Simulation summary

FeTi₂O₅ (space group Cmcm)
functional: r²SCAN+U
elastic tensor component C11: 312 GPa
elastic tensor component C12: 163 GPa
elastic tensor component C13: 123 GPa
elastic tensor component C22: 285 GPa
elastic tensor component C23: 111 GPa
elastic tensor component C33: 282 GPa

MgTi4InC2 (space group P-6m2)
functional: DFT-r2SCAN
reflectance (λ = 450 nm): 40 %
reflectance (λ = 550 nm): 49 %
reflectance (λ = 633 nm): 46 %
reflectance (λ = 650 nm): 45 %

ZrFeRu₂C (space group P4/mmm)
functional: DFT-r2SCAN
unscreened free-carrier plasma energy ħω_p: 3.54 eV
minimum unscreened plasma energy over polarizations: 2.99 eV
energy of the lowest-lying plasmon: 11.74 eV
solar absorptivity of the opaque material: 47 %
luminous transmittance of a 10 nm thick film: 15 %
hyperbolic bandwidth: 0.00 eV

CrPoCl (space group Pmmn)
functional: r²SCAN+rVV10
Cr–Cl nearest-neighbor distance: 2.37 Å
Cr–Po nearest-neighbor distance: 2.84 Å

Fe₆Ni₂Pt (space group C2/m)
functional: DFT-r2SCAN
density of states at the Fermi level with spin-orbit coupling: 0.61 per eV per atom
binding energy per atom relative to free atoms (SOC included): 4.75 eV per atom

La₂MnRh₃Sb₄ (space group P4̄m2), 121Sb Mössbauer spectrum
functional: DFT-r2SCAN
mean isomer shift δ with respect to InSb: 1.76 mm/s

Nb₂WAu (space group Cmmm)
functional: DFT-r2SCAN
4d-projected electron count per Nb site in the occupied bands: 4.3
centre of gravity of the occupied Nb 4d states with respect to the Fermi energy: -2.23 eV
5d-projected electron count per W site in the occupied bands: 4.8
centre of gravity of the occupied W 5d states with respect to the Fermi energy: -2.54 eV
5d-projected electron count per Au site in the occupied bands: 9.6
centre of gravity of the occupied Au 5d states with respect to the Fermi energy: -5.28 eV

Sc₄Ni₂Pd (space group R3̄m)
functional: DFT-r2SCAN
real dielectric function ε1(633 nm): -1.7
ε″(633 nm): 12

Y₄CoPt₃ (space group Pmm2)
functional: DFT-r2SCAN
Js: 0.082 T
spin polarization at the Fermi level: -4 %

CoRuIr₃ (space group C2/m)
functional: DFT-r2SCAN
logarithmic derivative of the magnetic moment with respect to volume: 1.31
inverse volume compressibility: 323 GPa

RbBiClF₃ (space group C2/m)
functional: r²SCAN shifted to the HSE06 gap+SOC
n(589 nm) at 19° from c: 1.68
refractive index for 589 nm light polarised parallel to the b-axis: 1.70
index of refraction at 589 nm along a principal axis tilted 33° from a: 1.76

BaPtAu₃ (space group P6₃/mmc)
functional: DFT-r2SCAN
real dielectric function ε1(633 nm): 2.6
ε″(633 nm): 17

RbNbV₂O₈ (space group Pnma)
functional: DFT-r2SCAN
ΔEf: -2.66 eV per atom

GaTe (space group C2/m)
functional: r²SCAN+rVV10
shear modulus μ: 8.6 GPa
Young's modulus of elasticity: 22.3 GPa
Poisson ratio: 0.30
crystal density: 5.00 g/cc
inverse volume compressibility: 14.1 GPa
universal anisotropic index: 8.4
experimental value: GaTe (monoclinic, C2/m): density 5.44 g/cm³

C₉H₇NO₄Zn (space group C2/c)
functional: r²SCAN+rVV10
ΔEf: -0.47 eV per atom

Hf₄Ni₃Cu (space group Pmm2)
functional: DFT-r2SCAN
reflectance (λ = 450 nm): 48 %
reflectance (λ = 550 nm): 52 %
reflectance (λ = 633 nm): 52 %
reflectance (λ = 650 nm): 53 %

Sr3TeO4Br2 (space group Amm2)
functional: DFT-r2SCAN
Te–O nearest-neighbor distance: 1.99 Å
Sr–O nearest-neighbor distance: 2.42 Å
Sr–Br nearest-neighbor distance: 3.31 Å

BaAl2Sn2 (space group Pnma)
functional: DFT-r2SCAN
ΔEf: -0.38 eV per atom

BaTi6O12 (space group P-1)
functional: r²SCAN+U
elastic tensor component C44: 52.7 GPa
elastic tensor component C55: 28.8 GPa
elastic tensor component C66: 74.7 GPa
elastic tensor component C14: 13.6 GPa
elastic tensor component C15: -23.9 GPa
elastic tensor component C16: 8.5 GPa

Rb₃Er(PO₄)₂ (space group P3̄m1)
functional: DFT-r2SCAN
splitting of the top two valence bands: 0.00 eV

BaFe(PO₄)₂ (space group C2/m)
functional: r²SCAN+U
shear modulus μ: 35.8 GPa
Young's modulus of elasticity: 89.3 GPa
Poisson ratio: 0.25
crystal density: 3.93 g/cc
inverse volume compressibility: 49.2 GPa
universal anisotropic index: 1.2

RbKCuBr₄ (space group P2₁/m)
functional: r²SCAN+U+rVV10
average volume per atom: 31.7 Å3/atom

SrNiPd2In4 (space group R-3m)
functional: DFT-r2SCAN
free-carrier plasma frequency: 5.10 eV
RMS Fermi velocity: 7.64 ×10⁵ m/s
λ × ρ0: 15.3 ×10⁻¹⁶ Ω m²
lowest Drude plasma frequency: 2.79 eV
maximum Drude plasma frequency: 5.92 eV
ρλ product along the best axis: 11.6 ×10⁻¹⁶ Ω m²

SrMoF₅ (space group C2/c)
functional: DFT-HSE06
theoretical direct gap Eg^dir: 3.88 eV